Crystal  Symmetry  Case  Method  Result
Cd₂AsBr  P3m1, trigonal  (11-20) slab, film thickness 6.7 Å  DFT-PBE  conduction band minimum below the vacuum level 4.16 eV
Al₅GeH₁₈  C2, monoclinic  distant dopant pair  DFT-PBEsol  pair association energy (negative favors association) -0.586 eV